crystal  symmetry  method  result
CrF6Sn2  P-1, triclinic  r²SCAN+U+rVV10  elastic stiffness C45 1.3 GPa; elastic stiffness C46 8.1 GPa; elastic stiffness C56 4.6 GPa
AlIn3  P4/mmm, tetragonal  DFT-r2SCAN  imaginary dielectric function ε_2 (interband only) at 0.5 eV 141; imaginary dielectric function ε_2 (interband only) at 0.75 eV 118; imaginary dielectric function ε_2 (interband only) at 1 eV 82; imaginary dielectric function ε_2 (interband only) at 1.25 eV 50; imaginary dielectric function ε_2 (interband only) at 1.5 eV 29; imaginary dielectric function ε_2 (interband only) at 2 eV 12
C12H12Br3N2Sb  P-1, triclinic  r²SCAN+rVV10 shifted to the HSE06 gap  direct absorption edge (α = 1 μm⁻¹) 3.49 eV; computed excess of the optical onset over the energy gap 0.14 eV; direct absorption edge (α = 10 μm⁻¹) 4.08 eV; direct absorption coefficient at 589 nm 0.00 per μm; ideal solar conversion efficiency of a 0.5 micron thick PV cell without phonon-assisted absorption 1.2 %
Ce2IrNi  P2_1/m, monoclinic  DFT-r2SCAN  5d-projected local density of states at the Fermi level per eV per cerium atom 0.66; 4f-projected local density of states at the Fermi level per eV per cerium atom 2.09; 3d-projected local density of states at the Fermi level per eV per nickel atom 0.21; 5d-projected local density of states at the Fermi level per eV per iridium atom 0.14